| crystal | space group | system | functional | remark | result |
|---|---|---|---|---|---|
| Sn$_{2}$Si$_{3}$C$_{2}$Ge$_{3}$(100) slab | I$\bar{4}$m2 | film thickness 5.6 Å | PBEsol | doubtful: the cells may differ in a second way, such as a distortion that only some of them made, so their differences needn't come from the stated change | surface energy γ 1.09 J m⁻² |
| SnAs | I4mm | neutral arsenic-on-tin antisite defect ($\mathrm{As_{Sn}}$), simulation box of 32 atoms | WC | - | density of states within about 0.4 eV of the Fermi energy 0.306 states/eV per atom |
| NaBaScSi$_{2}$O$_{7}$ | P2$_{1}$/m | neutral missing oxygen atom ($\mathrm{V_{O}}$) (site 2 of 5), simulation box of 24 atoms | HSE06 | - | average outward relaxation of the first-neighbor shell around the defect -0.125 Å; largest host-atom relaxation distance 0.193 Å |
| Mg$_{3}$BN$_{3}$(0001) slab | P6$_{3}$/m | film thickness 8.9 Å | r2SCAN | - | surface energy γ 0.78 J m⁻² |
| NaCaYF$_{6}$ | P3 | neutral interstitial fluorine ($\mathrm{F_{i}}$), simulation box of 27 atoms | DD-RSH-CAM | doubtful | computed maximum gap around the Fermi energy 9.106 eV |
| BaPd$_{2}$Au$_{4}$ | I4/mmm | - | PET-MAD-S 1.6 (machine-learned potential) | - | bulk modulus B$_{0}$ 100 GPa |
| Au$_{2}$Cu | I4/mmm | silver substituting for gold ($\mathrm{Ag_{Au}}$), sublattice concentration 1/18 | PBEsol | - | ΔE$_{sub}$ 0.04 eV |
| Cs$_{2}$HOCl | P2$_{1}$/m | - | HSE06 | - | atomic volume 29.5 Å³/atom |
| MgAgCl$_{3}$(11$\bar{2}$0) slab | R$\bar{3}$ | film thickness 6.5 Å | PBEsol | - | valence band maximum below the vacuum level 6.94 eV |
| Mg2Zn3Se4Te | R3m | neutral Te-on-Se antisite (site 4 of 4), 40-atom cell, from the pure elements | r2SCAN+D3(BJ) | - | formation enthalpy 1.08 eV |
| Fe3Ni7 | C2/m | - | PBEsol | - | atomic volume 10.6 Å³/atom |
| ZnWO$_{4}$ | P2/c | vanadium substituting for zinc, sublattice concentration 1/4 | PBEsol | - | net magnetic moment of the simulation cell (spin only) 3 Bohr magnetons; highest spin magnetic moment among all atomic sites 2.067 Bohr magnetons |